* Al1 Ga1 N1 P1 (space group #25), -1.5% [100] uniaxial strain: DFT (PBEsol) ΔE vs. the undeformed cell 2.047 meV per atom, uniaxial stress σ (positive in tension) -2.715 GPa
* WS2, sheet, -2% biaxial strain in its plane: DFT (PBE) ΔE vs. the undeformed cell 13.42 meV per atom, mean normal membrane stress (tension positive) -3.816 N/m
* GST-124 (GeSb$_2$Te$_4$), atomically thin sheet, uniaxial ε = +1% along the shortest lattice translation: DFT (PBE) ΔE vs. the undeformed cell 0.567 meV per atom, uniaxial stress as force per unit width (positive for tension) 0.813 N/m
* Co1 Te2 Zn1 (space group #160), +1.5% [1-100] uniaxial strain: MACE-MPA-0 (machine-learned potential) ΔE vs. the undeformed cell 0.794 meV per atom, uniaxial stress σ (positive in tension) 0.653 GPa
* BiSb3Se3Te3 (space group R3m), +1.6% uniaxial strain along [100], other dimensions held: PBE+D3 ΔE vs. the undeformed cell 2.105 meV per atom, uniaxial stress σ (positive in tension) 1.271 GPa
* t-zirconium(IV) oxide, (100) biaxial strain, ε = -4.5%: rigid-ion Morse (force field) (remark: doubtful) ΔE vs. the undeformed cell 89.98 meV per atom, avg. in-plane stress (+ = tension) -31.89 GPa
* TaSe2, sheet, +1.2% biaxial strain in its plane: PET-OMAD-S (machine-learned potential) ΔE vs. the undeformed cell 3.337 meV per atom, mean normal membrane stress (tension positive) 1.302 N/m
* Lu1 O3 Sc1 (space group #156), -2% [1-100] uniaxial strain: PET-OMat-S (machine-learned potential) ΔE vs. the undeformed cell -0.513 meV per atom, uniaxial stress σ (positive in tension) 0.299 GPa
* orthorhombic WSnO$_4$, (010) biaxial strain, ε = +1.2%: CHGNet 0.3.0 (machine-learned potential) ΔE vs. the undeformed cell 1.918 meV per atom, avg. in-plane stress (+ = tension) 1.720 GPa
* Rb2PdC2 (space group P-3m1), -0.75% biaxial strain in the (0001) plane: DFT (PBE) ΔE vs. the undeformed cell 0.567 meV per atom, avg. in-plane stress (+ = tension) -0.385 GPa
* Bi1 Hf1 K1 O6 Sr1 (space group #216), (001) biaxial strain, ε = +2.25%: PET-OMAD-S (machine-learned potential) ΔE vs. the undeformed cell 13.90 meV per atom, avg. in-plane stress (+ = tension) 6.740 GPa
* Bi1 I1 O2 Sr1 (space group #63), -1% [100] uniaxial strain: PET-OMAD-S (machine-learned potential) ΔE vs. the undeformed cell 0.579 meV per atom, uniaxial stress σ (positive in tension) -0.835 GPa
* zinc telluride (ZnTe) (space group #216), (001) biaxial strain, ε = +2%: DFT (PBEsol) ΔE vs. the undeformed cell 3.571 meV per atom, avg. in-plane stress (+ = tension) 1.141 GPa
* Ge3 N8 Si3 (space group #174), (0001) biaxial strain, ε = -3%: PET-OMat-S (machine-learned potential) ΔE vs. the undeformed cell 29.43 meV per atom, avg. in-plane stress (+ = tension) -13.73 GPa
* zirconium titanate (ZrTiO$_4$) (space group #119), +2.4% strain along [110], no Poisson relaxation: rigid-ion Morse (force field) ΔE vs. the undeformed cell 7.253 meV per atom, uniaxial stress σ (positive in tension) 7.328 GPa
* Mo1 Te4 W1, atomically thin sheet, in-plane ε$_{xx}$ = ε$_{yy}$ = +1.6%: DFT (PBEsol) ΔE vs. the undeformed cell 6.087 meV per atom, mean normal membrane stress (tension positive) 1.676 N/m